{"formula": "CdAs2 (cadmium diarsenide)", "sg": "I4122, No. 98", "case": "temperature: 300", "xc": "derived from AMSET without the carriers' screening of phonons (r²SCAN's bands fitted to HSE06's, with spin-orbit coupling), and from the phonons' Boltzmann equation (r²SCAN+rVV10)", "n-type zT_max at 900 K with κ_lat extrapolated from 300 K": 1.02}
{"formula": "In6TeO12", "sg": "R-3", "case": "temperature: 300", "xc": "derived from AMSET without the carriers' screening of phonons (r²SCAN's bands fitted to HSE06's, with spin-orbit coupling), and from the phonons' Boltzmann equation (r²SCAN)", "n-type zT_max at 900 K with κ_lat extrapolated from 300 K": 0.11}